Computed values

Ba3ScAs3 (space group P21/c, monoclinic) / r2SCAN+rVV10 / mean Bader charge (Ba): 1.32 e / mean Bader charge (Sc): 1.58 e / mean Bader charge (As): -1.85 e
SrCoF4 (space group I41/a, tetragonal) / r2SCAN+U shifted to the HSE06 gap / refractive index at long wavelengths: 1.49 / electronic permittivity: 2.22 / refractive index at 589 nm: 1.50 / birefringence at long wavelengths: 0.001 / birefringence at 589 nm: 0.001 / Abbe number: 80; vs lab value: SrCoF4 (phase not stated): refractive index 1.492 (at 589 nm, middle principal value)
Cs2Zn3SnAs4 (space group C222, orthorhombic) / r2SCAN+rVV10 / elastic constant (C44): 14.3 GPa / elastic constant (C55): 32.1 GPa / elastic constant (C66): 14.5 GPa
ScInGeBr6 (space group P312, trigonal) / r2SCAN+rVV10 / nearest neighbours (Sc–Br): 2.66 Å / nearest neighbours (Ge–Br): 2.78 Å / nearest neighbours (In–Br): 3.21 Å
Fe3O4 (iron(II,III) oxide) (space group Imma, orthorhombic) / r2SCAN+U / hole mass (along c): 1.5 m_e / hole mass (along b): 4.3 m_e / hole mass (along a): 7.6 m_e
Ca2Ni2Ga (space group Immm, orthorhombic) / r2SCAN / wavelength (dip in reflectance): 440 nm / reflectance (dip in reflectance): 45 %
ScRh4 (space group I4/m, tetragonal) / r2SCAN / permittivity at 633 nm (ε1): -14 / permittivity at 633 nm (ε2): 40
Mg6Ag2In (space group Immm, orthorhombic) / r2SCAN / nearest neighbours (Mg–Ag): 2.71 Å / nearest neighbours (Ag–In): 2.84 Å / nearest neighbours (Mg–In): 3.02 Å